Computed values

Within DFT-PBEsol, TiO2 (anatase, 16 f.u.) with In on 1 of the Ti sites and 1 H in interstitial positions (lowest arrangement found, stress-free, space group Pm, the ideal anatase cell's axes a ≤ b, single domain at 0 K and fixed strain) (remark: the same calculation in r2SCAN+rVV10 missed its lab check; the cell is polar, so this may be a frozen ferroelectric's response) is found to have a minimum principal static relative permittivity of 27.4, a median eigenvalue of the static permittivity tensor εs of 66.2 and a largest principal static dielectric constant of 89.0.

Within DFT-r2SCAN, Al-for-Sc substitution at the Al3Sc(111)‖w-AlN(000-1) (N-terminated) coincidence interface (one antisite atom per 1.16 nm², matched at 4:13 surface cells, rotated by 13.9°, AlN strained by 3.2% and 3.2%) (remark: not checked against measurements; an idealized interface, with no sites tried inside the AlN) is found to have a segregation energy at the most stable site, relative to a substitutional site in bulk Al3Sc (negative = favorable segregation) of -1.69 eV.

An O atom (bonded to 2 In and 1 Ga; 2.92 Å from the defect) at an O vacancy holding one H (charge +1; as H on metal; the missing O was bonded to 2 In, 1 Ga and 1 Zn; nearest metals Ga at 1.6 Å, Zn at 2.1 Å, In at 2.4 Å, In at 2.5 Å and Ga at 3.2 Å) in amorphous mixed oxide of indium, gallium and zinc in the atomic proportions 4:1:1 was studied in DFT-r2SCAN (remark: not checked against measurements; a learned potential made the glass; without the cell's charged background, about 0.2 eV higher per unit of positive charge; with the core hole its sign may differ), where its initial-state contribution to the O 1s binding energy shift from the average over O atoms in the defect-free film equals 0.19 eV and its initial-state oxygen 1s core-electron binding energy minus that of the same atom without the defect equals 0.08 eV.

Within harmonic transition-state theory on optB88-vdW//rev-vdW-DF2, Si3H8* ⟶ SiH3SiH2* + SiH3* on Co/Si-terminated CoSi(100) with an Cl areal density of 8.5 atoms per nm² (1.17 nm² cell) (remark: the same calculation in rev-vdW-DF2 missed its lab check on clean surfaces' barriers; the surface itself rearranges; no saddle, and the path may rise further) is found to have a log10 of the reactive uptake coefficient at 300 °C, excluding site blocking by the layer of -21.4.

Within DFT-r2SCAN, Be diffusing by the vacancy mechanism in vanadium mononitride [P-6m2] (on N's site, paired with a vacancy of N) (remark: a structure wasn't relaxed in its final electronic state) is found to have a QTAIM charge of Be in the ground-state configuration of 0.22 e, a m_Be, lowest-energy state of 0.04 μ_B, a relaxation volume in the lowest-energy state of 5.6 Å³, a nearest beryllium-nitrogen separation in the lowest-energy state of 1.62 Å and a nearest beryllium-vanadium separation in the lowest-energy state of 2.11 Å.

Re on Si's site in zinc-blende SiGe [F-43m] (an ordered alloy, charge 0, spin 1/2, about D2d symmetry, nucleus: Si with 4 Ge at 2.40 to 2.41 Å, 3.93 Å from the atom with the most spin, mean of 8 alike) was studied in DD-PBE0 on HSE06 geometries (remark: the isotropic part lacks core polarization), where its isotropic part of the ²⁹Si hyperfine tensor equals -24.2 MHz and its anisotropic ²⁹Si hyperfine constant b (A∥ = a + 2b) equals -2.55 MHz.

the aqueous-phase hydrolysis of the Si-O linkage by water in the SiH2(GeH3)-OH cluster representing SiGe (3 further explicit waters, in pure water, associative path) was studied in PBE0-D3(BJ)/SMD//B3LYP-D4 (remark: this method missed its lab check), where its free energy of activation ΔG_act (25 °C, max. rise from reactants or any prior minimum) equals 87.0 kJ/mol and its log10 k (Eyring, per bond, k in s⁻¹, 25 °C, pure water) equals -2.5.

Within RPBE on r²SCAN geometries, a recoiling Sb atom in Sb2Te3 (tetradymite structure, bonded to 6 Te, 140-atom cell at 0 K, at r2SCAN+rVV10's lattice, kicked about 3° off the line of one of its bonds, away from that neighbour, 3° from pointing at a bonded neighbour, 127° from the c axis, on a line that passes 0.2 Å from the Te atom 3.2 Å ahead, one trajectory after a recoil of 22.6 eV) (remark: not checked against measurements) is found to have a maximum potential energy along the trajectory relative to the perfect crystal of 12.46 eV.